A sheet of La2GeI2 [R-3m] (3 layers) was studied in HSE06+D3, where its mean nearest-neighbour (NN) spacing equals 3.165 Å, its vertical height h between the lowest and highest atoms equals 29.45 Å and its mean interlayer spacing ⟨d⟩ equals 11.01 Å.
Within DD-r²SCANH, substitutional Dy on the Y site in YScO₄ [#8] (site fraction 1/4) is found to have a total spin magnetic moment of the cell of 5 μ_B and a maximum site-projected spin moment of 4.891 μ_B.